According to DFT-r2SCAN, C at the coincidence-lattice interface between Rh(111) and Si-terminated 3C-SiC(111) (1 solute per 0.75 nm², 4:3 surface unit cell match, twist angle 30°, SiC strain 0.7% and 0.7%) (remark: this method missed its lab check; an idealized interface, with no sites tried inside the SiC; the conductor would break within itself first; includes a transfer of charge that parted faces wouldn't have) has a Rice-Wang strengthening energy per solute atom (positive = strengthening, negative = embrittling), solute remaining on the SiC surface of 0.00 eV and a ΔW<sub>sep</sub>/A, solute on the SiC fracture surface of 0.00 J m⁻².

According to RPBE, Zn at the Σ13 (431)[-111] symmetric tilt grain boundary in bcc Mo (one solute atom per 1.01 nm²) (remark: only its sign in r2SCAN was checked against measurements) has a Rice-Wang strengthening energy per solute atom (positive = strengthening, negative = embrittling), solute in its most stable site on either fracture surface of -1.04 eV.

According to RPBE, Al substituting for Ti at the coincidence interface of C54 TiSi2(001) with Ta-terminated WC-type TaN(0001) (one solute atom per 1.38 nm², matched at 7:19 surface cells, rotated by 4.2°, TaN strained by -1.2% and -1.8%, with a the shortest axis and c the longest) (remark: the same calculation in r2SCAN missed its lab check; an idealized interface, with no sites tried inside the TaN; the conductor would break within itself first) has a Rice-Wang strengthening energy per solute atom (positive = strengthening, negative = embrittling), solute remaining on the TaN surface of -0.14 eV.

According to DFT-r2SCAN, B_Si substitutional defect at the coincidence-site interface of tetragonal-phase WSi<sub>2</sub>(110) and Ta-terminated WC-structured TaN(0001) (1 solute per 0.71 nm², 4:9 surface unit cell match, twist angle 0.2°, TaN strain 3.1% and 2.3%) (remark: this method missed its lab check; an idealized interface, with no sites tried inside the TaN; the host has moments that may be an artifact; the conductor would break within itself first) has a Rice-Wang strengthening energy per solute atom (positive = strengthening, negative = embrittling), solute remaining on the TaN surface of 0.33 eV and a ΔW<sub>sep</sub>/A, solute on the TaN fracture surface of 0.07 J m⁻².

According to DFT-PBEsol, In at the Cu(111)/Ta-terminated rock-salt TaN(111) coincidence interface (1 solute per 0.72 nm², 13:9 surface unit cell match, twist angle 13.9°, TaN strain -2.3% and -2.3%) (remark: the same calculation in r2SCAN missed its lab check; an idealized interface, with no sites tried inside the TaN; the partner has distorted; the conductor would break within itself first) has a Rice-Wang change in cleavage work per impurity atom (negative when embrittling), impurity left on the Cu side of the cleaved interface of -0.90 eV.

At the DFT-PBEsol level, substitutional S on the Co site at the CSL interface of B20-type CoSi(001) against O-terminated α-quartz SiO<sub>2</sub>(0001) (1 solute per 1.54 nm², 8:7 surface unit cell match, twist angle 0°, SiO<sub>2</sub> strain 2.9% and 1.8%) (remark: the same calculation in r2SCAN missed its lab check; an idealized interface, with no sites tried inside the SiO2; the partner has distorted; the host has moments that may be an artifact; the interface was relaxed in a higher electronic state; a lower, rearranged form isn't counted; the conductor would break within itself first; the fracture surfaces are metastable; the bare oxygen-rich face may have a lower form) shows a Rice-Wang strengthening energy per solute atom (positive = strengthening, negative = embrittling), solute remaining on the CoSi surface of -1.31 eV.

According to DFT-r2SCAN, interstitial F at the Σ11 (113)[1-10] symmetric tilt grain boundary in L12 Al3Sc (1.11 nm² per solute atom) (remark: not checked against measurements) has a Rice-Wang strengthening energy per solute atom (positive = strengthening, negative = embrittling), solute in its most stable site on either fracture surface of -1.58 eV, a Δ(2γ_int), solute at its most stable site on either fracture surface of -0.23 J m⁻² and a segregation energy at the free surface for the solute in its preferred site on either fracture surface, zero at an interstitial site in bulk Al<sub>3</sub>Sc (negative = segregates) of -2.92 eV.

According to RPBE, Mn at the Σ13 (510)[001] symmetric tilt grain boundary in fcc Cu (0.98 nm² per solute atom) (remark: only its sign in r2SCAN was checked against measurements) has a Rice-Wang embrittlement energy per solute atom, signed negative for embrittlers and positive for cohesion enhancers, solute not redistributed after cleavage of 0.46 eV.

According to DFT-r2SCAN, Ti substituting for Co at the coincidence interface of Si-terminated CoSi2(111) with β-Si3N4(0001) (1 solute per 0.49 nm², 4:1 surface unit cell match, twist angle 0°, Si<sub>3</sub>N<sub>4</sub> strain -1.2% and -1.2%) (remark: this method missed its lab check; an idealized interface, with no sites tried inside the Si3N4; the fracture surfaces are metastable) has a Rice-Wang strengthening energy per solute atom (positive = strengthening, negative = embrittling), solute remaining on the CoSi<sub>2</sub> surface of 0.12 eV and a ΔW<sub>sep</sub>/A, solute on the CoSi<sub>2</sub> fracture surface of 0.04 J m⁻².

According to RPBE, interstitial B at the Σ5 (310)[001] symmetric tilt grain boundary in θ-CuAl2 (0.91 nm² per solute atom) (remark: not checked against measurements) has a Rice-Wang strengthening energy per solute atom (positive = strengthening, negative = embrittling), solute in its most stable site on either fracture surface of -0.09 eV.

According to RPBE, B at the Cu(111)/bcc Ta(110) coincidence interface (one solute atom per 0.78 nm², with Ta strained 3.1% and -2.7% to fit a 14:10 surface-cell match at 10.2° rotation) (remark: the same calculation in r2SCAN missed its lab check; an idealized interface, with no sites tried inside the Ta; the conductor would break within itself first) has a Rice-Wang change in cleavage work per impurity atom (negative when embrittling), impurity left on the Ta side of the cleaved interface of -0.03 eV.

According to RPBE, H impurity at the (11-23) symmetric tilt boundary with [1-100] tilt axis in hexagonal close-packed Ru (0.83 nm² per solute atom) (remark: only its sign in r2SCAN was checked against measurements) has a Rice-Wang embrittlement energy per solute atom, signed negative for embrittlers and positive for cohesion enhancers, solute not redistributed after cleavage of -0.71 eV.

According to DFT-r2SCAN, the Mo(110)/BCC Ta(110) coincidence interface doped with Mn (one solute atom per 0.63 nm², with Ta strained 1.1% and 1.1% to fit a 9:8 surface-cell match at 19.5° rotation) (remark: this method missed its lab check; an idealized interface, with no sites tried inside the Ta; an atom of the conductor has entered the other material) has a Rice-Wang change in cleavage work per impurity atom (negative when embrittling), impurity left on the Ta side of the cleaved interface of -1.17 eV and a change in work of separation per area for cleavage that leaves the solute on tantalum of -0.30 J m⁻².

According to RPBE, oxygen at the coincidence-lattice interface of molybdenum (110) with the nitrogen-terminated (0001) face of WC-type TaN (1 solute per 1.05 nm², 15:14 surface unit cell match, twist angle 0.4°, TaN strain 1.4% and -0.7%) (remark: the same calculation in r2SCAN missed its lab check; an idealized interface, with no sites tried inside the TaN; the fracture surfaces are metastable) has a Rice-Wang change in cleavage work per impurity atom (negative when embrittling), impurity left on the Mo side of the cleaved interface of -2.49 eV.

According to DFT-PBEsol, Ta substituting for Rh at the Σ5 (310)[001] symmetric tilt grain boundary in RhAl with the CsCl structure (0.84 nm² per solute atom) (remark: not checked against measurements) has a Rice-Wang embrittlement energy per solute atom, signed negative for embrittlers and positive for cohesion enhancers, solute not redistributed after cleavage of 0.68 eV.

At the DFT-PBEsol level, C substituting for Si at the (211) twin boundary in C11b WSi2 (one solute atom per 0.85 nm²) (remark: not checked against measurements) shows a Rice-Wang strengthening energy per solute atom (positive = strengthening, negative = embrittling), solute in its most stable site on either fracture surface of 0.35 eV.